DFT results

[DFT (r2SCAN)] tetragonal MoO6V2 (P42/mnm): spin wave stiffness D = 581 meV Å², magnetic exchange stiffness (Aex) = 10 pJ/m
[DFT (r2SCAN)] YCr2O6 (P-31m): spin wave stiffness D = 644 meV Å², magnetic exchange stiffness (Aex) = 7.6 pJ/m
[DFT (r2SCAN)] trigonal Br6CuIrNa (P-31c): spin wave stiffness D = 295 meV Å², magnetic exchange stiffness (Aex) = 0.51 pJ/m
[DFT (r2SCAN)] SrBiPtO6 (P312): spin wave stiffness D = 451 meV Å², magnetic exchange stiffness (Aex) = 1.3 pJ/m
[DFT (r2SCAN)] tetragonal AlF7Rb3 (P4/mbm): spin wave stiffness D = 326 meV Å², magnetic exchange stiffness (Aex) = 0.71 pJ/m
[DFT (r2SCAN)] orthorhombic AlCrO8Pt2 (Immm): spin wave stiffness D = 174 meV Å², magnetic exchange stiffness (Aex) = 0.72 pJ/m